Computed values

According to GGA-PBEsol, the In_Ga defect in cubic TiCoPdGa in F-43m (on 1 of 8 sublattice sites) (remark: doubtful: the cells may be in different spin or electronic states, so their differences needn't come from the stated change) has a net spin magnetisation per cell of 0.536 μ_B.

At the Hartree-Fock level, monoclinic Sr2CuP2O8 in C2/m (remark: not the ground state; doubtful) shows a calculated largest gap near E_F of 14.05 eV.

According to PET-MAD-S 1.6 (machine-learned potential), the neutral Al_Ga defect in hexagonal Zr6GaAl in P-6m2 (48-atom supercell, referenced to the pure elements) has an E_form of 0.1 eV.

At the LDA level, the (1 1 0) facet of tetragonal Zr3Fe2Cu in P4/mmm (8.8 Å thick) shows a vacuum work function of 4.2 eV.